| Crystal | System | Functional | Remark | Contribution of the gas-phase electronic energy to Δ‡G at T = 25 °C [kJ/mol] | Continuum solvation contribution to the Gibbs energy of activation at 25 °C [kJ/mol] | Zero-point vibrational energy (ZPVE) contribution to the Gibbs energy of activation at 25 °C [kJ/mol] | Thermal enthalpy component of the free energy barrier at 25 °C [kJ/mol] | Entropic component of the activation free energy (−TΔS, 25 °C) [kJ/mol] |
|---|---|---|---|---|---|---|---|---|
| the aqueous cleavage of the Si-C bond of Si(OH)3-CH=CH2 (a cluster model of a low-k film, as made or after a plasma) by F⁻ | 3 further explicit waters, etchant at 1 mol/L, associative path | ωB97M-V/SMD//B3LYP-D4 | this method missed its lab check | -17.0 | 91.3 | 5.6 | -5.7 | 67.0 |
| Ge–H bond cleavage in GeH3-H by F⁻ in aqueous solution | 3 further explicit waters, etchant at 1 mol/L, direct path with no adduct | ωB97M-V/SMD//B3LYP-D4 | this method missed its lab check; ωB97M-V's barriers for Ge and SiGe are far above those from measured etch rates | 82.7 | 46.2 | -1.5 | -1.3 | 44.5 |